TlAsS2 (R3m, #160); DFT (PBEsol); formation energy per atom -0.23 eV atom⁻¹
CsSrIrH6 (F-43m, #216); HSE06 hybrid DFT (remark: doubtful: it includes the strain energy of another functional's geometry); formation energy per atom -0.52 eV atom⁻¹
lead metaantimonate (C2/m, #12); HSE06 hybrid DFT; formation energy per atom -1.27 eV atom⁻¹
ZrAu2Al (Fm-3m, #225); RPA@r²SCAN; formation energy per atom -0.54 eV atom⁻¹
ordered Cs1.5Li0.5Mo0.5W0.5O4 (P3m1, #156); AM05; formation energy per atom -2.28 eV atom⁻¹
BaAuGe3 (I4mm, #107); MS2 (remark: doubtful: it includes the strain energy of another functional's geometry); formation energy per atom -0.51 eV atom⁻¹
CuAu-ordered copper indium ditelluride; PET-MAD-S 1.6 (machine-learned potential); formation energy per atom -0.37 eV atom⁻¹ [lab value: CuInTe2 (I-42d): formation enthalpy -107.1 kJ/mol, or -0.2775 eV/atom]
NiAl4Si (P4/mmm, #123); TM; formation energy per atom -0.18 eV atom⁻¹
ZnAlAsO (Pca21); r²SCAN+D3(BJ); formation energy per atom -1.13 eV atom⁻¹
CsK4Cl5 (Immm); PET-OMat-S (machine-learned potential); formation energy per atom -2.09 eV atom⁻¹
Mg5Au3 (Cmmm, #65); DFT (PBEsol); formation energy per atom -0.49 eV atom⁻¹
Bi2OSe2 (C2/m, #12); rVV10; formation energy per atom -0.66 eV atom⁻¹
Sc4S3O5 (Cm, #8); r2SCAN meta-GGA; formation energy per atom -2.62 eV atom⁻¹
Li2Zn (Cmcm, #63); SevenNet-0 (machine-learned potential); formation energy per atom -0.15 eV atom⁻¹
ordered Mg0.5Cd0.25Zn0.25O (Pmmm, #47); HSE06 hybrid DFT (remark: doubtful: it includes the strain energy of another functional's geometry); formation energy per atom -1.93 eV atom⁻¹
AlPSiS (P3m1, #156); r²SCAN+D3(BJ); formation energy per atom -0.62 eV atom⁻¹
Na2ZnSnSe2S2 (C2); r2SCAN meta-GGA; formation energy per atom -0.91 eV atom⁻¹
Ta4SnC2As (P-6m2, #187); DFT-LDA; formation energy per atom -0.55 eV atom⁻¹
NbVB2 (Pmc21); SG4; formation energy per atom -0.86 eV atom⁻¹
Sc2Al2AsS3 (Imm2, #44); DFT-LDA; formation energy per atom -1.27 eV atom⁻¹
Nb4V2Mo3 (P-3m1, #164); MACE-MPA-0 (machine-learned potential); formation energy per atom -0.06 eV atom⁻¹
Cs4ZnSb2 (R-3m, #166); r2SCAN meta-GGA; formation energy per atom -0.60 eV atom⁻¹
W3VN4 (Pm, #6); AM05 (remark: doubtful: it includes the strain energy of another functional's geometry); formation energy per atom -0.55 eV atom⁻¹
SrRu2GeP (I4mm); r2SCAN meta-GGA; formation energy per atom -0.81 eV atom⁻¹
LaZn5P (P4/mmm, #123); BEEF-vdW; formation energy per atom -0.04 eV atom⁻¹
ordered Cd0.2Hg0.8S0.2Se0.2Te0.6 (Cm, #8); SevenNet-0 (machine-learned potential); formation energy per atom -0.25 eV atom⁻¹
ordered BSi1.5Ge0.5P (C2, #5); MS-PBEl; formation energy per atom -0.14 eV atom⁻¹
Sr2CdSe3 (Immm, #71); TM; formation energy per atom -1.55 eV atom⁻¹
ordered MgMnS1.5Se0.5 (R3m, #160); DFT (PBEsol) (remark: not the ground state); formation energy per atom -0.85 eV atom⁻¹
HfAuCuZn (F-43m, #216); PET-OMat-S (machine-learned potential); formation energy per atom -0.32 eV atom⁻¹
BaMg3O4 (Pm-3m, #221); vdW-DF2; formation energy per atom -2.46 eV atom⁻¹
SrCuSi (I41md, #109); HSE06 hybrid DFT; formation energy per atom -0.29 eV atom⁻¹